Relaxed structures from a DFT study of B substituting for Si at the (111) twin boundary in MnP-type NiSi

They can include metastable forms and reference structures, such as a clean host or a free molecule. Learned potentials proposed many of the starting structures, and made any amorphous part.

A bicrystal and its third vector (BNi120Si119), relaxed in r2SCAN:
240
Lattice="10.3848 6.2326 0.0055 -7.9396 6.2326 -0.0026 0.0111 0.0037 25.3443" pbc="T T T"
Ni 0.089 1.313 0
Ni -0.802 5.013 0
Ni 5.306 5.013 0.003
Ni -1.74 7.547 0
Ni 4.366 7.545 0.002
Si -4.035 7.245 1.13
Si 2.067 7.245 1.133
Si 8.181 7.248 1.134
Ni 2.171 2.552 1.295
Si -0.045 3.245 1.302
Si -2.488 4.265 1.33
Si 3.618 4.261 1.331
Ni 0.338 8.787 1.301
Ni 6.449 8.788 1.298
Si -1.876 9.479 1.303
Si 4.232 9.478 1.299
Si 1.785 10.498 1.334
Ni -4.711 5.042 1.534
Ni 1.395 5.042 1.542
Ni 7.503 5.044 1.548
Si -6.45 6.582 1.648
Si 5.768 6.585 1.65
Si -0.343 6.581 1.654
Ni -2.563 6.248 2.486
Ni 3.546 6.247 2.477
Ni 9.652 6.248 2.487
Ni -1.706 2.53 2.757
Ni -3.536 8.759 2.757
Ni 2.567 8.76 2.756
Si 2.126 2.175 3.497
Si 0.296 8.409 3.504
Si 6.406 8.409 3.501
Ni 0.417 3.697 3.671
Ni -1.414 9.928 3.675
Ni 4.694 9.928 3.663
Si -4.301 5.478 3.794
Si 1.808 5.483 3.8
Si 7.916 5.483 3.809
Si -1.831 4.501 3.889
Si 4.275 4.501 3.881
Si 2.443 10.732 3.887
Ni -6.531 6.242 3.995
Ni -0.422 6.244 4.005
Ni 5.687 6.243 3.997
Si 3.961 7.766 4.24
Si -0.313 1.537 4.253
Si -2.144 7.767 4.253
Ni -4.399 7.478 4.981
Ni 1.705 7.48 4.993
Ni 7.816 7.485 4.993
Ni -3.55 3.74 5.238
Ni 2.559 3.738 5.233
Ni 0.725 9.973 5.246
Si 4.57 9.663 5.947
Si 0.301 3.44 5.959
Si -1.527 9.658 5.964
Ni -1.408 4.967 6.186
Ni 4.703 4.965 6.164
Ni 2.867 11.198 6.169
Si -6.126 6.735 6.306
Si -0.01 6.725 6.325
Si 6.094 6.73 6.31
Si -3.666 5.733 6.379
Si 2.445 5.728 6.382
Si 8.557 5.739 6.393
Ni -0.436 1.273 6.536
Ni -2.265 7.491 6.542
Ni 3.84 7.494 6.524
Si 3.969 2.794 6.735
Si -2.143 2.803 6.755
Si 2.131 9.023 6.756
Ni 1.71 2.494 7.464
Ni -0.124 8.705 7.484
Ni 5.977 8.721 7.459
Ni -5.392 4.983 7.698
Ni 0.733 4.983 7.722
Ni 6.83 4.984 7.711
Si 4.578 4.685 8.447
Si -1.509 4.706 8.488
Si 2.738 10.935 8.452
Ni -3.247 6.215 8.687
Ni 2.861 6.206 8.684
Ni 8.966 6.236 8.702
Si -0.02 1.782 8.829
Si -1.818 7.918 8.844
Si 4.253 7.959 8.803
Si -5.486 6.983 8.887
Si 6.724 6.982 8.901
Ni -2.263 2.541 9.038
Ni 3.859 2.52 9.013
Si 0.639 6.951 8.964
Ni 2.001 8.763 9.043
Si 2.136 4.04 9.22
Si -3.975 4.061 9.178
Si 0.302 10.296 9.193
Ni 5.965 3.689 9.933
Ni 4.13 9.934 9.928
Ni -0.126 3.773 10.021
Ni -7.226 6.235 10.204
Ni 4.969 6.213 10.221
Ni -1.039 6.153 10.325
Si -3.329 5.889 11.022
Si 2.692 5.882 11.029
Si 8.877 5.877 11.036
Ni -5.083 7.435 11.148
Ni 7.142 7.423 11.152
Ni 0.993 7.375 11.259
Si -1.203 8.198 11.345
Si 4.922 8.206 11.342
Si 0.638 1.989 11.351
Si -1.803 2.992 11.383
Si 4.255 3.005 11.369
Ni -4.019 3.681 11.376
Ni 1.993 3.76 11.44
Si 2.458 9.199 11.386
Ni 0.254 9.904 11.389
Si -5.748 5.222 11.534
Si 6.463 5.217 11.543
B 0.44 5.262 11.461
Ni -1.919 4.935 12.648
Ni 4.163 4.926 12.65
Ni -1.034 1.212 12.666
Ni 3.248 7.444 12.665
Ni -2.881 7.463 12.666
Ni 2.355 11.151 12.666
Si 0.408 5.237 13.5
Si -5.727 5.223 13.795
Si 6.49 5.219 13.803
Si -1.784 2.997 13.938
Si 0.674 1.985 13.975
Si 4.33 2.999 13.966
Ni -4.001 3.678 13.951
Ni 2.121 3.692 13.957
Si -1.162 8.208 13.971
Si 4.938 8.201 13.993
Si 2.501 9.222 13.963
Ni 0.287 9.918 13.961
Ni 1.059 7.42 14.141
Ni -5.051 7.424 14.193
Ni 7.159 7.426 14.188
Si -3.311 5.879 14.3
Si 2.775 5.878 14.316
Si 8.9 5.887 14.319
Ni -1.055 6.195 15.036
Ni -7.2 6.235 15.132
Ni 5.012 6.219 15.142
Ni -0.104 3.744 15.331
Ni 5.999 3.701 15.422
Ni 4.161 9.939 15.42
Si -3.951 4.066 16.149
Si 2.155 4.056 16.147
Si 0.33 10.304 16.156
Ni -2.238 2.549 16.29
Ni 3.873 2.536 16.319
Ni 2.028 8.771 16.306
Si 0.645 6.97 16.401
Si 6.757 6.993 16.449
Si 0.009 1.777 16.518
Si -5.462 6.99 16.453
Si -1.806 7.937 16.503
Si 4.282 7.966 16.542
Ni -3.228 6.223 16.64
Ni 2.875 6.223 16.651
Ni 8.993 6.242 16.653
Si -1.488 4.712 16.842
Si 4.6 4.697 16.898
Si 2.766 10.939 16.895
Ni -5.366 4.989 17.636
Ni 0.746 4.992 17.619
Ni 6.854 4.992 17.642
Ni 1.732 2.499 17.888
Ni -0.107 8.719 17.865
Ni 6.003 8.73 17.886
Si -2.118 2.811 18.575
Si 3.99 2.803 18.603
Si 2.152 9.031 18.592
Ni -0.413 1.279 18.802
Ni -2.244 7.501 18.799
Ni 3.86 7.501 18.82
Si -3.641 5.742 18.951
Si 2.466 5.734 18.957
Si 8.58 5.746 18.959
Si -6.103 6.738 19.035
Si 0.011 6.737 19.021
Si 6.115 6.738 19.036
Ni -1.385 4.975 19.156
Ni 4.724 4.972 19.187
Ni 2.89 11.204 19.179
Si 0.322 3.448 19.389
Si -1.508 9.667 19.385
Si 4.594 9.67 19.397
Ni -3.527 3.749 20.094
Ni 2.582 3.746 20.112
Ni 0.747 9.981 20.1
Ni -4.377 7.487 20.356
Ni 1.727 7.486 20.353
Ni 7.839 7.493 20.351
Si -0.291 1.544 21.096
Si -2.122 7.775 21.093
Si 3.983 7.774 21.104
Ni -6.508 6.249 21.345
Ni -0.4 6.251 21.34
Ni 5.709 6.251 21.348
Si -1.809 4.508 21.443
Si 4.298 4.509 21.465
Si -4.278 5.486 21.537
Si 1.83 5.489 21.546
Si 7.938 5.491 21.543
Si 2.464 10.739 21.46
Ni 0.44 3.704 21.677
Ni -1.392 9.936 21.672
Ni 4.716 9.935 21.681
Si 2.15 2.182 21.847
Si 0.319 8.416 21.841
Si 6.428 8.417 21.843
Ni -1.684 2.537 22.577
Ni -3.514 8.767 22.583
Ni 2.59 8.767 22.588
Ni -2.541 6.254 22.853
Ni 3.567 6.255 22.866
Ni 9.675 6.255 22.86
Si -6.427 6.589 23.692
Si -0.321 6.588 23.691
Si 5.79 6.592 23.696
Ni -4.689 5.049 23.799
Ni 1.418 5.049 23.806
Ni 7.526 5.051 23.804
Ni 2.193 2.56 24.049
Si -0.023 3.252 24.044
Si -2.466 4.273 24.005
Si 3.641 4.269 24.013
Ni 0.359 8.794 24.045
Ni 6.47 8.796 24.046
Si -1.854 9.486 24.044
Si 4.253 9.485 24.046
Si 1.807 10.504 24.012
Si -4.013 7.252 24.209
Si 2.09 7.252 24.212
Si 8.203 7.255 24.211
Ni 3.483 11.249 25.345

A bicrystal and its third vector (BNi40Si39), relaxed in r2SCAN:
80
Lattice="6.1081 0 0.0085 -1.8314 6.2326 -0.0014 0.0353 0.0046 25.2322" pbc="T T T"
Ni 0.104 1.312 0.008
Ni -0.79 5.012 0.007
Si 3.915 1.011 1.14
Ni 2.184 2.553 1.304
Si -0.032 3.245 1.309
Si 3.631 4.263 1.34
Ni 1.407 5.042 1.552
Si 1.502 0.349 1.659
Ni 5.389 0.014 2.492
Ni 4.414 2.527 2.766
Si 2.137 2.177 3.507
Ni 0.426 3.697 3.681
Si 1.817 5.483 3.809
Si 4.287 4.499 3.896
Ni 1.419 0.011 4.008
Si -0.304 1.535 4.257
Ni 3.547 1.251 4.998
Ni 2.568 3.738 5.248
Si 0.31 3.43 5.969
Ni -1.401 4.966 6.185
Si 1.828 0.496 6.326
Si 2.451 5.734 6.386
Ni 5.685 1.264 6.545
Si 3.974 2.796 6.756
Ni 1.714 2.478 7.485
Ni 0.73 4.982 7.713
Si 4.593 4.7 8.484
Ni 2.88 6.219 8.682
Si -0.005 1.742 8.843
Si 2.467 0.721 8.948
Ni 3.852 2.519 9.03
Si 2.132 4.053 9.207
Ni -0.151 3.765 10.008
Ni -1.06 6.17 10.3
Si 2.7 5.885 10.999
Ni 2.819 1.156 11.229
Si 0.625 1.988 11.304
Si 4.221 2.99 11.351
Ni 1.97 3.767 11.415
B 0.408 5.26 11.422
Ni 5.082 1.215 12.61
Ni 4.202 4.939 12.579
Si 0.441 5.234 13.449
Si 0.719 1.985 13.883
Si 4.376 3.006 13.883
Ni 2.168 3.692 13.886
Ni 2.931 1.187 14.066
Si 2.82 5.876 14.241
Ni -1.015 6.207 14.964
Ni -0.048 3.742 15.261
Si 2.212 4.071 16.066
Ni 3.92 2.542 16.202
Si 2.529 0.745 16.32
Si 0.071 1.749 16.403
Ni 4.774 0.005 16.557
Si 4.671 4.714 16.761
Ni 0.797 4.995 17.532
Ni 1.782 2.493 17.774
Si 4.045 2.809 18.482
Ni 5.753 1.276 18.703
Si 1.896 0.508 18.925
Si 2.523 5.745 18.854
Ni -1.33 4.977 19.063
Si 0.376 3.442 19.284
Ni 2.639 3.75 19.998
Ni 3.619 1.262 20.247
Si -0.233 1.545 20.991
Ni 1.49 0.021 21.239
Si 4.357 4.509 21.351
Si 1.888 5.493 21.437
Ni 0.498 3.707 21.569
Si 2.209 2.187 21.739
Ni 4.484 2.537 22.48
Ni 5.459 0.024 22.753
Si 1.573 0.359 23.588
Ni 1.479 5.052 23.697
Ni 2.254 2.563 23.942
Si 0.038 3.254 23.939
Si 3.701 4.273 23.906
Si 3.986 1.022 24.106
